{"formula": "stepped Si(001)-2x1:Cl surface, SB steps, rebonded edge structure", "case": "reaction Ge2H6(g) + Cl* → GeH3* + GeH3Cl(g) (exchange with a surface group; the two bonds swap partners) at a surface Si atom that is rebonded to a step, surface supercell of 4.73 nm²", "xc": "r2SCAN+rVV10", "remark": "not checked against measurements; other bonds change too; the product isn't quite the equation's", "reaction energy (from the separated reactants to the separated products) [eV]": 1.46, "reaction energy (from the separated reactants to the adsorbed products, before desorption) [eV]": 1.24, "desorption energy of the gaseous product [eV]": 0.22}
{"formula": "methylated a-SiO₂ slab modeling SiOCH, bearing 2.8 Si-CH₃ groups and 1.4 OH groups per nm²", "case": "reaction iPrOH → OiPr* + H* (by O-H scission, opening one of the surface's Si-O bonds; iPrOH = isopropanol), surface cell area 1.45 nm², p = 10 Pa", "xc": "transition-state theory on ωB97M-V//r2SCAN+rVV10", "remark": "r2SCAN+rVV10 missed its lab check on sticking probabilities; one patch of a glass that a learned potential made; the slab may have a lower form; with estimated vibrations", "log10 of the rate constant of the reaction from the adsorbed state in s⁻¹ (250 °C)": -2.6}
{"formula": "InGaZnO₄ in the amorphous phase", "case": "In atom (with a share of the trapped electrons; neighbours O at 2.12, 2.15 and 2.19 Å; nearest metal Zn at 2.63 Å; 3.6 Å from the defect) at interstitial H (charge -1; as a hydroxyl; nearest metals Ga at 2.2 Å, Zn at 2.4 Å, Ga at 2.4 Å, In at 2.9 Å and Ga at 3.0 Å)", "xc": "r2SCAN ΔSCF", "remark": "not checked against measurements; a learned potential made the glass; metals trap two of the electrons, and in HSE06 such forms are almost never as stable as charge +1; includes a lasting rearrangement of the glass; without the cell's charged background, about 0.2 eV higher per unit of positive charge", "core-level In 3d binding-energy shift (relative to its element's mean in the defect-free film) [eV]": -0.42}
{"formula": "reaction Al(CH3)3(g) + 1/3 [CuI]3(g) → Cu(s) + Al(CH3)2I(g) + CH3(g)", "xc": "rev-vdW-DF2", "remark": "this method missed its lab check, putting depositions too far uphill", "electronic reaction energy [eV]": 0.82, "reaction free energy with each gas at 1 bar (200 °C) [eV]": 0.35, "reaction free energy with each gas at 1 bar (300 °C) [eV]": 0.26, "reaction free energy with each gas at 1 bar (400 °C) [eV]": 0.18}
{"formula": "reaction Cu(hfac)(vtms)* → Cu(vtms)* + hfac* on Al-terminated θ-CuAl2(001) precovered with 5.5 CH3 per nm²", "case": "1.83 nm² cell, hfac: hexafluoroacetylacetonate, vtms: vinyltrimethylsilane, SiC5H12", "xc": "harmonic transition-state theory on rev-vdW-DF2", "remark": "this method missed its lab check on clean surfaces' barriers; the surface itself rearranges; the layer rearranges into a higher form than its reference, and a lower one may exist; it may split as it lands; may be too fast, as any rise to the separated fragments isn't counted", "log10 of the forward rate constant in s⁻¹ (200 °C)": 11.0, "log10 of the forward rate constant in s⁻¹ (300 °C)": 11.4, "log10 of the forward rate constant in s⁻¹ (400 °C)": 11.6}
{"formula": "gas-phase dissociation NiH(dmap)⁺ → NiH⁺ + dmap", "case": "dmap: 1-dimethylamino-2-propoxo", "xc": "ωB97M-V//ωB97X-D3(BJ)", "remark": "not checked against measurements", "dissociation energy at 0 K [eV]": 4.18}
{"formula": "CH₃CH(CH₃)O* → CH₃C(CH₃)O* + H* on C49 TiSi₂(021) (Si-terminated, a < c < b setting)", "xc": "harmonic transition-state theory on rev-vdW-DF2", "remark": "this method missed its lab check on barriers", "log10 of the forward rate constant in s⁻¹ (200 °C)": -2.1, "log10 of the forward rate constant in s⁻¹ (300 °C)": 0.6, "log10 of the forward rate constant in s⁻¹ (400 °C)": 2.5}
{"formula": "(101̄4)[12̄10] symmetrical tilt boundary in hexagonal close-packed zirconium", "xc": "PBEsol + Landauer transport", "remark": "the same calculation in r2SCAN missed its lab check; may include another fault beside the boundary; may depend on the cell's size; the boundary changed form in its last relaxation", "specific resistance [fΩ m²]": 2.84, "mean electron reflection probability [%]": 64.0, "Landauer conductance per area [×10¹⁵ S/m²]": 0.2254}